First-principles data

According to HSE06, monoclinic Cu2BC4NI2 (space group C2) has a calculated energy gap of 0.2 eV.